Simulation summary

| Compound | Space group | System | Functional | Remark | Result |
|---|---|---|---|---|---|
| bromellite (BeO) | - | beryllium-site ruthenium (RuBe) | HSE06 | a further charge may be stable | lowest stable charge -4 e |
| Cu2O(100) with bridging OH at an areal density of 5.6/nm², standing in for copper's native oxide | - | reaction [C4H9S]* + Ru(tmm)(CO)3 → [C4H9S]Ru(tmm)(CO)2* + CO (Ru(tmm)(CO)3 = tricarbonyl(trimethylenemethane)ruthenium) at a full inhibitor layer of butanethiol (bound by BuSH + OH* → C4H9S* + H2O; 5.6 per nm²), 1.43 nm² supercell | rev-vdW-DF2//r²SCAN+rVV10 | not checked against measurements; from a constrained structure, not a true saddle | transition-state energy (relative to the separated reactants) 6.19 eV; activation barrier (from the adsorbed state) 6.51 eV |
| Au | Fm-3m | in shear on (111) along [-1-12], other stresses relaxed | r²SCAN | past the first instability in r2SCAN | stiffness of the softest long-wavelength acoustic wave (at 10.5% shear strain) -2.0 GPa; stiffness of the softest long-wavelength acoustic wave (at 12.2% shear strain) -3.7 GPa |
| amorphous indium gallium zinc oxide with an atomic ratio of In:Ga:Zn = 1:1:2 | - | Zn atom (bonded to 4 O; 3.69 Å from the defect) at an O vacancy (charge 0; the missing O was bonded to 2 Ga and 1 Zn; nearest metals Ga at 1.5 Å, Ga at 1.8 Å, Ga at 3.2 Å, Zn at 3.3 Å and Zn at 3.4 Å) | LAK on r²SCAN geometries | such values missed their lab check; a learned potential made the glass; includes a lasting rearrangement of the glass | quadrupole coupling C_Q of ⁶⁷Zn -18.3 MHz |
| a-InGaZnO4 with 6.9 surface OH sites per nm² | - | band of the bend of OH bonded to Ga (the higher in wavenumber of 2 such; one mode per cell), cell area 1.2 nm² | r²SCAN+rVV10 | not checked against measurements; one small patch, and a learned potential made the glass | infrared intensity (per cell, field normal to the surface) 21 km/mol |
| bare Pt(111) | - | reaction [C6H15O3Si]* + Hf(NMe2)4 → NMe2* + [C6H15O3Si]Hf(NMe2)3* (Hf(NMe2)4 = tetrakis(dimethylamido)hafnium) at a full inhibitor layer of trimethoxy(propyl)silane (bound by Si(nPr)(OMe)3 → SiC6H15O3* + ½ H2; 1.8 per nm²), 1.67 nm² cell | rev-vdW-DF2//r²SCAN+rVV10 | not checked against measurements | reaction energy (from the separated reactants to the adsorbed products) 0.04 eV |
| La-for-Hf substitution in the amorphous HfO2 layer of an Pt(111)-electrode stack | - | distance 2.6 Å to the electrode's outermost atomic plane, interface 1, bonds to 6 O, 9.9×10¹³ cm⁻² | r²SCAN | one site in one model; includes another atom's leaving its site; includes a wider rearrangement of the stack; another form of the defect shifts it differently; only its sign was checked against measurements | shift of the electron barrier (positive if the effective work function rises) -0.03 eV |
| the reaction H2* → 2 H* on Ni-terminated δ-Ni2Si(100) (axes b < a < c) | - | - | harmonic transition-state theory on r²SCAN+rVV10//rev-vdW-DF2 | the same calculation in rev-vdW-DF2 missed its lab check on barriers | log10 of the forward rate constant in s⁻¹ (200 °C) 9.6; log10 of the forward rate constant in s⁻¹ (300 °C) 10.2; log10 of the forward rate constant in s⁻¹ (400 °C) 10.7; log10 of the backward rate constant in s⁻¹ (300 °C, per site at unit coverages) 10.4; log10 of the reaction probability per collision from the gas (300 °C) 0.0 |
| second transition state in the aqueous cleavage of the Ti-O bond of Ti(OH)3-OSi(OH)3 (a cluster model of a silicate of Ti) by F⁻ | - | 3 further explicit waters, etchant at 1 mol/L, a path on which the metal first binds the new group; at this point: 2 H transfers | B3LYP-D4/C-PCM | - | Ti-O distance (bond to the leaving group) 2.108 Å; magnitude of the imaginary frequency 621 cm-1 |
| F adsorbed on clean Mo(110), coverage 14.3 nm⁻² | - | 0.84 nm² surface cell | r²SCAN+rVV10 | from a provisional projection | mean ICOHP of the intact back bonds to Mo before the modification (surface Mo bonded to 2 F of the added atoms) -2.27 eV; mean ICOHP of the intact back bonds to Mo after the modification (surface Mo bonded to 2 F of the added atoms) -2.13 eV |
| OSG (SiCOH) with two methyl groups per three Si atoms (modeled as Si27C18O45H54) | - | reaction Si-CH3 + H2 → Si-H + CH4 of one molecule with one Si-CH3 bond, attack on Si bonded to 3 O and 1 C, cleaving one 1.83 Å bond to C that carries 3 H and 1 Si, at 110°, 111° and 113° to that bond, site chosen for low TS energy | transition-state theory on r²SCAN+rVV10 | not checked against measurements; the glass is a bond-switching model; other bonds change too; may be several orders of magnitude too high; no tunnelling or back reaction | log10 of the rate constant in s⁻¹ (once the molecule is beside the bond, 25 °C) -37.8; log10 of the rate per bond in s⁻¹ (in equilibrium with the gas at 1 bar, 25 °C) -42.0 |
| the gas-phase ion-pair formation e⁻ + SiHF2 → SiF2⁺ + H⁻ + e⁻ | - | - | B2GP-PLYP-D3(BJ)//ωB97X-D3(BJ) | not checked against measurements | thermochemical threshold energy at 0 K 11.88 eV |